DFT results

B1 MgO, pair made of interstitial H and an Al substitutional on Mg (H$_{\mathrm{i}}$–Al$_{\mathrm{Mg}}$), charge +1, spin 1/2, about Cs symmetry, nucleus: Mg with 1 H at 1.91 Å and 6 O at 2.08 to 2.18 Å, 1.91 Å from the atom with the most spin
functional: DD-PBE0 on HSE06 geometries
remark: this charge is never the stable one; the isotropic part lacks core polarization
A$_{iso}$(²⁵Mg): 3.58 MHz
anisotropic ²⁵Mg hyperfine coupling constant b (A∥ = a + 2b): -0.49 MHz

corundum (Al$_2$O$_3$), pair made of a Zr substitutional on Al and a Mg substitutional on Al (Zr$_{\mathrm{Al}}$–Mg$_{\mathrm{Al}}$), charge +1, spin 1/2, about C1 symmetry, nucleus: Mg with 6 O at 1.89 to 2.37 Å, part of the defect, 2.37 Å from the atom with the most spin
functional: r2SCAN on HSE06 geometries
remark: the isotropic part lacks core polarization
A$_{iso}$(²⁵Mg): 1.67 MHz
anisotropic ²⁵Mg hyperfine coupling constant b (A∥ = a + 2b): -0.33 MHz